Formula	Symmetry	Case	Theory	Remark	Result
ZrC	Fm-3m	Mn on Zr's site	optB86b-vdW on r2SCAN geometries	not checked against measurements	solution energy (against bulk Mn and bulk Zr) 3.85 eV
VN	P-6m2	In on V's site, rich limits set by the pure elements or spontaneous vacancies, ignoring other compounds	PBEsol on r2SCAN geometries	not checked against measurements; a structure wasn't relaxed in its final electronic state	solution energy (V-rich, In from bulk In) 6.87 eV; solution energy (N-rich, In from bulk In) 4.11 eV
tantalum nitride (TaN)	P-62m, #189	N-site Be	RPBE on r2SCAN geometries	not checked against measurements; may not be converged with the cell's size	solution energy (against bulk Be and N2) 4.37 eV
Ni2Al3	P-3m1	In on Al's site, the lowest of the inequivalent sites	optB86b-vdW on r2SCAN geometries	not checked against measurements	solution energy (against bulk In and bulk Al) 1.03 eV
iridium silicide (IrSi)	Pnma, #62	Cu interstitial	PBEsol on r2SCAN geometries	not checked against measurements	solution energy (against bulk Cu) 1.59 eV
Cu	Fm-3m	Cd on Cu's site	RPBE on r2SCAN geometries	not checked against measurements	solution energy (against bulk Cd) 0.54 eV
Co atom dissolved interstitially in amorphous AlN	-	charge -1, Fermi level at mid-gap, mean over cells' lowest sites	r2SCAN+rVV10 on r2SCAN geometries	not checked against measurements; a learned potential made the glass	solution energy (against bulk Co) 2.51 eV; solution energy (against a free Co atom) -2.39 eV
Nb2N	P-31m	Pt on Nb's site, rich limits set by the pure elements or spontaneous vacancies, ignoring other compounds	PBEsol on r2SCAN geometries	not checked against measurements	solution energy (Nb-rich, Pt from bulk Pt) 2.52 eV; solution energy (N-rich, Pt from bulk Pt) 0.91 eV
interstitial Ni atom in low-density a-SiO2	-	charge 0, mean over cells' lowest sites	HSE06 on r2SCAN geometries	not checked against measurements; the glass is a bond-switching model	solution energy (against a free Ni atom) -0.68 eV
niobium nitride (NbN)	P-6m2, #187	N-site Pt	DFT (r2SCAN)	not checked against measurements	solution energy (against bulk Pt and N2) 9.24 eV
cobalt silicide (CoSi)	P213, #198	boron trapped by the silicon vacancy, B next to 7 Co and 6 Si, including the vacancy's formation, B taken from α-rhombohedral B, removed Si referred to the pure element	DFT (r2SCAN)	not checked against measurements	solution energy (without zero-point energy) 1.65 eV
Ta	P42/mnm, #136	Cr interstitial	DFT (r2SCAN)	not checked against measurements	solution energy (against bulk Cr) 2.75 eV
Au-Al compound AuAl2	Fm-3m, #225	Au-site Na, rich limits set by the pure elements or spontaneous vacancies, ignoring other compounds	DFT (r2SCAN)	not checked against measurements	solution energy (Au-rich, Na from bulk Na) 4.50 eV; solution energy (Al-rich, Na from bulk Na) 3.05 eV
Au	Fm-3m	W on Au's site	RPBE on r2SCAN geometries	not checked against measurements	solution energy (against bulk W) 2.19 eV
Na atom dissolved interstitially in amorphous TiB2	-	relaxed from the largest voids, mean over sites	RPBE on r2SCAN geometries	not checked against measurements; a learned potential made the glass; an estimate, as the glass settled further at some sites; the glass settled further at some sites	solution energy (against bulk Na) 1.43 eV
titanium silicide (TiSi2)	Cmcm, #63	Si-site Zr, the lowest of the inequivalent sites, rich limits set by the pure elements or spontaneous vacancies, ignoring other compounds	optB86b-vdW on r2SCAN geometries	not checked against measurements	solution energy (Ti-rich, Zr from bulk Zr) 0.09 eV; solution energy (Si-rich, Zr from bulk Zr) 0.94 eV